First-principles data

DFT-PBE gives MgY3H4 (#123) a density of 3.88 g/cm³, an energy above competing phases of 18 meV/atom, a cohesive energy of 3.43 eV/atom and a states at Fermi level of 0.42 per eV per atom.
DFT-PBE predicts that Mg3BO3I3 (#4) has a density of 2.88 g/cm³, an energy above competing phases of 25 meV/atom and a cohesive energy of 4.31 eV/atom.
r2SCAN+rVV10 gives InLiK2P2 (#72) a density of 2.93 g/cm³, an energy above competing phases of 19 meV/atom and a cohesive energy of 2.85 eV/atom.
r2SCAN+rVV10 predicts that SnCaSr2S4 (#10) has a density of 3.75 g/cm³, an energy above competing phases of 57 meV/atom and a cohesive energy of 4.68 eV/atom.
r2SCAN+D4 predicts that H3IO2 (#8) has a density of 3.00 g/cm³ and an energy above competing phases of 58 meV/atom.
r2SCAN+rVV10 predicts that Mg3Fe2O8H4 (#164) has a density of 3.36 g/cm³, an energy above competing phases of 47 meV/atom and a cohesive energy of 4.74 eV/atom.
DFT-r2SCAN gives cubic double perovskite MoCaBa2O6 a density of 5.70 g/cm³, an energy above competing phases of -46 meV/atom and a cohesive energy of 5.83 eV/atom.
r2SCAN+rVV10 predicts that zavaritskite (BiOF) (P4/nmm) has a density of 9.45 g/cm³ and a cohesive energy of 4.11 eV/atom. Measurements on it find a density of 9.1 g/cm³ (E0_1 type).
DFT-PBE predicts that Ir3LuB (#221) has a density of 17.15 g/cm³, an energy above competing phases of -9 meV/atom, a cohesive energy of 7.14 eV/atom and a states at Fermi level of 0.49 per eV per atom.
DFT-r2SCAN predicts that In6CrO12 (R-3) has a density of 6.84 g/cm³, an energy above competing phases of 92 meV/atom and a cohesive energy of 4.45 eV/atom.
DFT-r2SCAN predicts that Th4Mn2P3N4 (#139) has a density of 8.00 g/cm³, a cohesive energy of 6.11 eV/atom and a states at Fermi level of 0.34 per eV per atom.
r2SCAN+rVV10 gives BiSn2Ba5Rb (#38) a density of 5.07 g/cm³, an energy above competing phases of 88 meV/atom, a cohesive energy of 3.12 eV/atom and a states at Fermi level of 0.03 per eV per atom.